DFT results

isolated neutral Ca–Ga atom pair, lowest-energy state found, with respect to the isolated atoms by scalar-relativistic MP2 (remark: not checked against measurements) -> interaction energy ΔE_int at 1.1 Å 66.10 eV, interaction energy ΔE_int at 1.2 Å 44.60 eV, interaction energy ΔE_int at 1.3 Å 30.57 eV, interaction energy ΔE_int at 1.4 Å 21.38 eV, interaction energy ΔE_int at 1.5 Å 15.28 eV, interaction energy ΔE_int at 1.6 Å 11.09 eV
isolated neutral Cr–Cs atom pair, lowest-energy state found, with respect to the isolated atoms by scalar-relativistic LDA (remark: not checked against measurements) -> interaction energy ΔE_int at 1.3 Å 48.05 eV, interaction energy ΔE_int at 1.4 Å 31.82 eV, interaction energy ΔE_int at 1.5 Å 21.11 eV, interaction energy ΔE_int at 1.6 Å 13.98 eV, interaction energy ΔE_int at 1.8 Å 6.146 eV, interaction energy ΔE_int at 2 Å 2.407 eV
isolated neutral Fe–Cd atom pair, lowest-energy state found, with respect to the isolated atoms by scalar-relativistic ωB97M-V (remark: not checked against measurements) -> interaction energy ΔE_int at 1.3 Å 42.48 eV, interaction energy ΔE_int at 1.4 Å 28.75 eV, interaction energy ΔE_int at 1.5 Å 19.24 eV, interaction energy ΔE_int at 1.6 Å 12.94 eV, interaction energy ΔE_int at 1.8 Å 5.813 eV, interaction energy ΔE_int at 2 Å 2.586 eV
isolated neutral Be–V atom pair, lowest-energy state found, with respect to the isolated atoms by scalar-relativistic LDA (remark: not checked against measurements) -> interaction energy ΔE_int at 0.07 Å 11601.2 eV, interaction energy ΔE_int at 0.1 Å 6844.7 eV, interaction energy ΔE_int at 0.125 Å 4815.2 eV, interaction energy ΔE_int at 0.15 Å 3561.9 eV, interaction energy ΔE_int at 0.2 Å 2121.0 eV, interaction energy ΔE_int at 0.25 Å 1340.5 eV
isolated neutral Ge–Lu atom pair, lowest-energy state found, with respect to the isolated atoms by scalar-relativistic ωB97M-V (remark: not checked against measurements) -> interaction energy ΔE_int at 2.4 Å -1.938 eV
isolated neutral S–Ag atom pair, lowest-energy state found, with respect to the isolated atoms by scalar-relativistic LDA (remark: not checked against measurements) -> interaction energy ΔE_int at 1.2 Å 39.58 eV, interaction energy ΔE_int at 1.3 Å 24.28 eV, interaction energy ΔE_int at 1.4 Å 14.33 eV, interaction energy ΔE_int at 1.5 Å 7.783 eV, interaction energy ΔE_int at 1.6 Å 3.480 eV, interaction energy ΔE_int at 1.8 Å -1.065 eV
isolated neutral Zr–Te atom pair, lowest-energy state found, with respect to the isolated atoms by scalar-relativistic Hartree-Fock (remark: not checked against measurements) -> interaction energy ΔE_int at 0.35 Å 8239.8 eV, interaction energy ΔE_int at 0.4 Å 5653.1 eV, interaction energy ΔE_int at 0.45 Å 4044.8 eV, interaction energy ΔE_int at 0.5 Å 3003.2 eV, interaction energy ΔE_int at 0.6 Å 1745.0 eV, interaction energy ΔE_int at 0.7 Å 1030.2 eV
isolated neutral Mn–Au atom pair, lowest-energy state found, with respect to the isolated atoms by scalar-relativistic CCSD(T) (remark: not checked against measurements) -> interaction energy ΔE_int at 0.3 Å 10837.2 eV, interaction energy ΔE_int at 0.35 Å 7188.4 eV, interaction energy ΔE_int at 0.9 Å 257.9 eV, interaction energy ΔE_int at 1 Å 159.8 eV, interaction energy ΔE_int at 1.1 Å 101.4 eV, interaction energy ΔE_int at 1.2 Å 65.82 eV
isolated neutral Ru–Rh atom pair, lowest-energy state found, with respect to the isolated atoms by scalar-relativistic LDA (remark: not checked against measurements) -> interaction energy ΔE_int at 0.7 Å 937.6 eV, interaction energy ΔE_int at 0.8 Å 538.1 eV, interaction energy ΔE_int at 0.9 Å 312.3 eV, interaction energy ΔE_int at 1 Å 184.2 eV, interaction energy ΔE_int at 1.1 Å 108.7 eV, interaction energy ΔE_int at 1.2 Å 63.17 eV
isolated neutral Zn–Os atom pair, lowest-energy state found, with respect to the isolated atoms by scalar-relativistic MP2 (remark: not checked against measurements; lacks spin-orbit coupling, which matters here) -> interaction energy ΔE_int at 1 Å 165.1 eV, interaction energy ΔE_int at 1.1 Å 102.7 eV, interaction energy ΔE_int at 1.2 Å 64.63 eV, interaction energy ΔE_int at 1.3 Å 41.32 eV, interaction energy ΔE_int at 1.4 Å 26.86 eV, interaction energy ΔE_int at 1.5 Å 17.37 eV
an isolated pair of neutral Ba and Hf atoms, lowest electronic state found, relative to the separate atoms by scalar-relativistic Hartree-Fock (remark: not checked against measurements; lacks spin-orbit coupling, which matters here) -> interaction energy ΔE_int at 1.8 Å 16.20 eV, interaction energy ΔE_int at 2 Å 7.960 eV, interaction energy ΔE_int at 2.2 Å 4.038 eV, interaction energy ΔE_int at 2.4 Å 2.138 eV, interaction energy ΔE_int at 2.6 Å 1.091 eV
isolated neutral Al–Ar atom pair, lowest-energy state found, with respect to the isolated atoms by scalar-relativistic Hartree-Fock (remark: not checked against measurements) -> interaction energy ΔE_int at 0.4 Å 1141.7 eV, interaction energy ΔE_int at 0.45 Å 831.6 eV, interaction energy ΔE_int at 0.5 Å 615.3 eV, interaction energy ΔE_int at 0.6 Å 359.1 eV, interaction energy ΔE_int at 0.7 Å 227.4 eV, interaction energy ΔE_int at 0.8 Å 154.0 eV
isolated neutral Sb–La atom pair, lowest-energy state found, with respect to the isolated atoms by scalar-relativistic MP2 (remark: not checked against measurements) -> interaction energy ΔE_int at 1.8 Å 15.78 eV, interaction energy ΔE_int at 2 Å 5.729 eV, interaction energy ΔE_int at 2.2 Å 0.565 eV, interaction energy ΔE_int at 2.4 Å -1.960 eV, interaction energy ΔE_int at 2.6 Å -2.931 eV
isolated neutral Li–Au atom pair, lowest-energy state found, with respect to the isolated atoms by scalar-relativistic CCSD(T) (remark: not checked against measurements) -> interaction energy ΔE_int at 0.9 Å 50.74 eV, interaction energy ΔE_int at 1 Å 31.86 eV, interaction energy ΔE_int at 1.1 Å 19.86 eV, interaction energy ΔE_int at 1.2 Å 12.13 eV, interaction energy ΔE_int at 1.3 Å 7.062 eV, interaction energy ΔE_int at 1.4 Å 3.672 eV
isolated neutral K–Ir atom pair, lowest-energy state found, with respect to the isolated atoms by scalar-relativistic MP2 (remark: not checked against measurements) -> interaction energy ΔE_int at 0.4 Å 3881.2 eV, interaction energy ΔE_int at 0.45 Å 2730.6 eV, interaction energy ΔE_int at 0.5 Å 1968.3 eV, interaction energy ΔE_int at 0.6 Å 1093.7 eV, interaction energy ΔE_int at 0.7 Å 639.4 eV, interaction energy ΔE_int at 0.8 Å 376.8 eV
isolated neutral Cl–Ar atom pair, lowest-energy state found, with respect to the isolated atoms by scalar-relativistic LDA (remark: not checked against measurements) -> interaction energy ΔE_int at 1.6 Å 7.912 eV, interaction energy ΔE_int at 1.8 Å 3.524 eV, interaction energy ΔE_int at 2 Å 1.332 eV, interaction energy ΔE_int at 2.2 Å 0.319 eV, interaction energy ΔE_int at 2.4 Å -0.088 eV, interaction energy ΔE_int at 2.6 Å -0.209 eV
isolated neutral Ca–Sr atom pair, lowest-energy state found, with respect to the isolated atoms by scalar-relativistic ωB97M-V (remark: not checked against measurements) -> interaction energy ΔE_int at 3.25 Å 0.748 eV, interaction energy ΔE_int at 3.5 Å 0.344 eV, interaction energy ΔE_int at 3.75 Å 0.114 eV, interaction energy ΔE_int at 4 Å -0.009 eV
an isolated pair of neutral Hf and Ta atoms, lowest electronic state found, relative to the separate atoms by scalar-relativistic r2SCAN (remark: not checked against measurements; lacks spin-orbit coupling, which matters here) -> interaction energy ΔE_int at 1.1 Å 153.1 eV, interaction energy ΔE_int at 1.2 Å 93.12 eV, interaction energy ΔE_int at 1.3 Å 56.58 eV, interaction energy ΔE_int at 1.4 Å 33.52 eV, interaction energy ΔE_int at 1.5 Å 19.17 eV, interaction energy ΔE_int at 1.6 Å 10.38 eV
isolated neutral Ni–Zr atom pair, lowest-energy state found, with respect to the isolated atoms by scalar-relativistic ωB97M-V (remark: not checked against measurements) -> interaction energy ΔE_int at 2 Å -1.339 eV
isolated neutral Be–As atom pair, lowest-energy state found, with respect to the isolated atoms by scalar-relativistic Hartree-Fock (remark: not checked against measurements) -> interaction energy ΔE_int at 0.1 Å 9247.1 eV, interaction energy ΔE_int at 0.125 Å 6419.9 eV, interaction energy ΔE_int at 0.15 Å 4647.5 eV, interaction energy ΔE_int at 0.2 Å 2642.2 eV, interaction energy ΔE_int at 0.25 Å 1639.5 eV, interaction energy ΔE_int at 0.3 Å 1095.7 eV
isolated neutral Sc–Sn atom pair, lowest-energy state found, with respect to the isolated atoms by scalar-relativistic MP2 (remark: not checked against measurements) -> interaction energy ΔE_int at 0.3 Å 7037.2 eV, interaction energy ΔE_int at 0.35 Å 4742.0 eV, interaction energy ΔE_int at 0.4 Å 3327.5 eV, interaction energy ΔE_int at 0.45 Å 2413.5 eV, interaction energy ΔE_int at 0.5 Å 1802.4 eV, interaction energy ΔE_int at 0.6 Å 1030.4 eV
isolated neutral Mg–I atom pair, lowest-energy state found, with respect to the isolated atoms by scalar-relativistic MP2 (remark: not checked against measurements) -> interaction energy ΔE_int at 1.1 Å 74.63 eV, interaction energy ΔE_int at 1.2 Å 51.38 eV, interaction energy ΔE_int at 1.3 Å 35.93 eV, interaction energy ΔE_int at 1.4 Å 25.09 eV, interaction energy ΔE_int at 1.5 Å 17.19 eV, interaction energy ΔE_int at 1.6 Å 11.35 eV
isolated neutral Fe–Ba atom pair, lowest-energy state found, with respect to the isolated atoms by scalar-relativistic CCSD(T) (remark: not checked against measurements) -> interaction energy ΔE_int at 0.4 Å 4194.2 eV, interaction energy ΔE_int at 0.45 Å 2984.4 eV, interaction energy ΔE_int at 0.5 Å 2127.3 eV, interaction energy ΔE_int at 0.6 Å 1149.7 eV, interaction energy ΔE_int at 0.7 Å 674.3 eV, interaction energy ΔE_int at 0.8 Å 407.6 eV
an isolated pair of neutral Ni and Y atoms, lowest electronic state found, relative to the separate atoms by scalar-relativistic r2SCAN (remark: not checked against measurements) -> interaction energy ΔE_int at 0.6 Å 979.3 eV, interaction energy ΔE_int at 0.7 Å 537.8 eV, interaction energy ΔE_int at 0.8 Å 298.7 eV, interaction energy ΔE_int at 0.9 Å 172.6 eV, interaction energy ΔE_int at 1 Å 102.6 eV, interaction energy ΔE_int at 1.1 Å 61.54 eV